DFT results

Calculations on the band of the bend of OH bonded to Si (mixed with the Si-O stretch of OH bonded to Si; one mode per cell) at the reacting site before the step O-H* + O-Hf(NEtMe)3* → (O)2Hf(NEtMe)2* + HNEtMe (earlier: Hf(NEtMe)4 binds at O-H and loses NEtMe as HNEtMe) on OH-terminated amorphous SiO$_{2}$ (4.1 OH nm⁻²) (1.5 nm² cell) with GGA-PBEsol (remark: not checked against measurements; one small patch, and a learned potential made the glass; rough, from few k-points) yield an infrared intensity (per cell, summed over both in-plane directions) of 3.5 km/mol.